First-principles data

formula & space group & case & method & distance from the Sn atom to its nearest neighbour, Te (charge +2) [Å] & displacement of the Sn atom from the lattice site (charge +2) [Å] \\
\hline
cubic CdMg3Te4 & #215 & tin dopant on a cadmium site, alloy with an ordered atomic arrangement & r2SCAN+rVV10 & 2.79 & 0.01 \\